Calculated properties

1. Sr₂HfTiO₆ (No. 123): vdW-DF-cx (remark: doubtful: it includes the strain energy of another functional's geometry) formation energy per atom -3.64 eV per atom
2. InS (No. 12): DFT-PBE (remark: doubtful: it includes the strain energy of another functional's geometry) formation energy per atom -0.48 eV per atom; vs experiment: InS (Pnnm): formation enthalpy = -33 kcal/mol (298 K)